Calculated properties

Formula, Symmetry, Case, Method, Formation energy [eV]
delafossite AgScO2, R-3m, "neutral Ag vacancy, Ag-rich", r²SCAN, 1.8